DFT results

With r²SCAN+rVV10, we obtain for C5HN7 [P21/c] a mean net atomic charge of C from Bader analysis of 0.97 e, a mean net atomic charge of H from Bader analysis of 0.56 e and a mean net atomic charge of N from Bader analysis of -0.77 e. Calculations on AlGaZnTe4 [I-4] with r²SCAN+rVV10 yield a rate of change of the band gap with pressure of -80.3 meV/GPa, a calculated band gap volume deformation potential of 2.99 eV and a bulk modulus of 37.2 GPa.